{"compound": "Cl on N's site beside a vacancy of N in free-standing monolayer h-BN", "method": "HSE", "remark": "a lower bound, as the guest's own compounds aren't counted; not checked against measurements", "formation energy at q = 0 under boron-rich conditions with Cl2 gas as the chlorine source [eV]": 5.25, "formation energy at q = 0 under nitrogen-rich conditions with Cl2 gas as the chlorine source [eV]": 10.59}
{"compound": "yttrium atom replacing molybdenum next to a missing tellurium atom in a free-standing 2H-MoTe2 monolayer", "method": "HSE", "remark": "not checked against measurements", "formation energy when neutral (from hcp Y, bcc Mo and solid Te) [eV]": 1.12}